DFT results

Crystal & Symmetry & Case & expt. & Method & Remark & Result \\
\hline
Hf$_{5}$Si$_{4}$ & P4$_{1}$2$_{1}$2 & (1 0 0) surface & - & r2SCAN meta-GGA & - & electron work function 4.13 eV \\
monocalcium aluminate & P2$_{1}$/m & - & - & r2SCANh & - & high-frequency dielectric constant 3.00; lowest optical phonon frequency at Γ 160 cm^-1; highest optical phonon frequency for q → 0 including the nonanalytic term 856 cm^-1 \\
orthorhombic dicalcium stannide & - & - & band gap 0.9 eV (298 K, from conductivity slope or optical absorption edge, not stated which) & HSE06 hybrid DFT & - & computed bandgap energy 0.44 eV \\
Y$_{3}$Ag$_{4}$Ge$_{4}$ & Immm & - & - & r2SCAN+rVV10 & - & G 55 GPa; Young's modulus E 140 GPa \\
Ga$_{4}$GeSb$_{2}$Se & I-42m & temperature: 300 & - & Boltzmann equation in PBEsol & without scattering by electrons & PBEsol-BTE ⟨κ$_{lat}$⟩ at 300 K 9.05 W m⁻¹ K⁻¹; lowest directional κ$_{L}$ at 300 K from the PBEsol phonon Boltzmann transport equation 8.29 W m⁻¹ K⁻¹; PBEsol-BTE phonon thermal conductivity anisotropy factor (maximum/minimum) at T = 300 K 1.14 \\
Zr$_{2}$Ir$_{3}$In$_{2}$ & R-3m & - & - & r2SCAN meta-GGA & - & formation energy per atom -0.73 eV/atom \\
BaSr$_{2}$O$_{3}$ & P-3m1 & - & - & PBE0 & - & mean atomic volume 18.4 Å³/atom \\
B2 TiTc & - & (2 1 0) surface & - & r2SCAN meta-GGA & - & surface energy per unit area 2.82 J/m² \\
ScTa$_{4}$C$_{4}$ & C2/m & - & - & r2SCAN meta-GGA & - & formation energy per atom -0.77 eV/atom \\
ordered Sr$_{0.75}$Ca$_{0.25}$O & Imm2 & - & - & r2SCAN meta-GGA & - & mass per unit volume 3.94 g/cm³; energy relative to competing phases 112 meV atom⁻¹; crystal binding energy relative to isolated atoms 5.28 eV/atom \\
Y2Co3Ga9 & Cmcm & - & - & r2SCAN meta-GGA & - & bulk elastic modulus 121 GPa \\
ordered Mg$_{0.25}$Cd$_{0.75}$S & I-42m & - & - & r2SCAN meta-GGA & - & bulk elastic modulus 60 GPa \\
ThCr2Si2-type SrRh$_{2}$As$_{2}$ & - & (1 1 6) surface & - & r2SCAN meta-GGA & - & surface energy per unit area 0.76 J/m² \\
PbZrO$_{4}$ & I4$_{1}$/a & - & - & r2SCAN meta-GGA & - & bulk elastic modulus 172 GPa \\
Ga$_{2}$Se$_{5}$ & C2/c & - & - & r2SCAN meta-GGA & - & vertical energy spacing from the valence band edge to the next band below 0.00 eV; closest approach in energy of the top valence band to the next lower band around the VBM 0.00 eV; depth of the highest opposite-spin valence state below the valence band maximum 0.00 eV \\
Mg5Ag3 & I4/mcm & (112) surface & - & r2SCAN meta-GGA & - & electron work function 3.67 eV \\
CdSiSb2 & I-42d & (116) surface & - & r2SCAN+rVV10 & - & surface energy per unit area 0.65 J/m² \\
calcium copper selenite & C2/c & - & - & r2SCAN+U & - & magnetization M 0.00 μ_B/atom \\
strontium scandate & Pnma & - & - & DD-RSH-CAM with spin-orbit coupling & - & computed difference between the lowest direct and fundamental band gaps (E$_{dir}$ − E$_{g}$) in DD-RSH-CAM 0.00 eV \\
Mg$_{2}$WN$_{3}$ & C2/c & - & - & r2SCAN meta-GGA & - & mean atomic volume 11.8 Å³/atom \\
Pb$_{2}$La$_{4}$I$_{3}$ & P-3m1 & - & - & r2SCAN with the coupling to phonons & - & r2SCAN Sommerfeld coefficient 7.24 mJ/(mol K²) \\
Zr3SnO8 & P-1 & - & - & r2SCAN meta-GGA & - & bulk elastic modulus 197 GPa \\
Nd$_{5}$GeSe$_{4}$ & I4/m & - & - & phonons alone in r2SCAN, at 300 K & - & r2SCAN electron mean free path at 300 K 6.9 nm \\
W$_{5}$N$_{6}$ & P6$_{3}$/mcm & temperature: 300, grain: 20 & - & r2SCAN meta-GGA & - & Γ$_{4ph}$/Γ$_{total}$ of heat-carrying phonons at 300 K (r2SCAN, BTE) 3.5 %; MFP below which phonons contribute 50% of κ$_{lat}$ at 300 K (r²SCAN, BTE) 23.2 nm \\